{"compound": "adlayer of atomic I on Al/Cu-terminated θ-CuAl2(101)", "system": "surface cell area 1.41 nm²", "method": "RPBE//rev-vdW-DF2", "remark": "not checked against measurements; the surface itself rearranges", "mean formation energy per adsorbate (5.7 per nm², against I2(g)) [eV]": -1.17, "mean formation energy per adsorbate (7.1 per nm², against I2(g)) [eV]": -0.93}
{"compound": "adsorbed layer of CH2CHCH2 on Al-terminated Ni2Al3(10-11)", "system": "surface cell area 1.21 nm²", "method": "RPBE//rev-vdW-DF2", "remark": "not checked against measurements", "mean formation energy per adsorbate (0.8 per nm², against CH4(g) and H2(g)) [eV]": 2.49, "mean formation energy per adsorbate (1.7 per nm², against CH4(g) and H2(g)) [eV]": 2.58, "mean formation energy per adsorbate (2.5 per nm², against CH4(g) and H2(g)) [eV]": 2.68, "mean formation energy per adsorbate (3.3 per nm², against CH4(g) and H2(g)) [eV]": 3.01, "mean formation energy per adsorbate (4.1 per nm², against CH4(g) and H2(g)) [eV]": 3.33, "mean formation energy per adsorbate (5.0 per nm², against CH4(g) and H2(g)) [eV]": 3.47}
{"compound": "Ir(100) with an adlayer of N atoms", "system": "surface cell area 1.19 nm²", "method": "optB88-vdW//rev-vdW-DF2", "mean formation energy per adsorbate (0.8 per nm², against N2(g)) [eV]": -0.12, "mean formation energy per adsorbate (5.0 per nm², against N2(g)) [eV]": -0.19, "mean formation energy per adsorbate (6.7 per nm², against N2(g)) [eV]": -0.17}